MgSc3In2, (10-10)-oriented slab, about 9 Å thick ({211} on the underlying cubic axes) / HSEsol / E_vac − EF 3.7 eV
tetragonal Cr2Fe5(101) slab in #139, 8.4 Å film / r2SCAN (remark: doubtful) / surface energy 2.4 J/m^2
orthorhombic Cu2AlTeSe2 in #36 / MVS / electronic DOS in a window of about ±0.4 eV centered on the Fermi energy 0.561 states/eV per atom
tetragonal CdHg4Se2Te3 in #119 / Stillinger-Weber (force field) / VRH shear modulus G 16.90 GPa / polycrystalline Young's modulus (Hill) 45.15 GPa / elastic stiffness c11 70.40 GPa / elastic stiffness c12 29.67 GPa / elastic stiffness c13 37.26 GPa / elastic stiffness c33 62.28 GPa
orthorhombic Ni10Si2Se3S in #38 / r2SCAN+D3(BJ) / E_form -0.5 eV per atom
monoclinic Hf5SSe9 in #8, 2D form, 1 layer / HSE06+D3(BJ) / calculated Eg^dir 1.486 eV
L12 TaRh3 in Pm-3m, Cu substituting for Ta, 1 in 8 / r2SCAN+rVV10 / electronic DOS in a window of about ±0.4 eV centered on the Fermi energy 0.681 states/eV per atom
orthorhombic Ti2RuNiGe2(100) slab in #31, 11.4 Å film / r2SCAN / electronic DOS in a window of about ±0.2 eV centered on the Fermi energy 0.780 states/eV per atom
monoclinic Al5N4As in #8, Sn-on-Al substitution (next to 4 N), 1 in 15 / SOGGA / electronic DOS in a window of about ±0.4 eV centered on the Fermi energy 0.101 states/eV per atom
VSiSb in P4/nmm / r2SCAN / electronic DOS in a window of about ±0.4 eV centered on the Fermi energy 0.248 states/eV per atom
IrRh3, (111)-oriented slab, about 11 Å thick / LDA / E_vac − EF 5.6 eV
tetragonal Ni2AuGa in #123, Pb-on-Ga substitution, 1 in 8 / r2SCAN / substitution energy 1.6 eV
tetragonal Ti2TaNbRu2Al10 in #139 / PBEsol+SOC / calculated band gap Eg 0.0 eV
monoclinic TiPd2Au4 in #12, Mo-on-Ti substitution, 1 in 4 / r2SCAN / cell length a 9.168 Å / lattice parameter b 3.928 Å / unit cell dimension c 6.406 Å / mean dopant-site bond length (CN = 12) 2.819 Å / relative variation of the volume per atom -0.092 %
orthorhombic Rh2Sn(001) slab in #62, 12.0 Å film / r2SCAN / surface energy 1.7 J/m^2
monoclinic MgTl2Cl4 in #12, O-on-Cl substitution (2-fold site), 12.5% O / HSE06 / cell length a 12.96 Å / lattice parameter b 3.771 Å / unit cell dimension c 8.455 Å / mean dopant-site bond length (CN = 2) 2.067 Å / relative variation of the volume per atom -3.857 %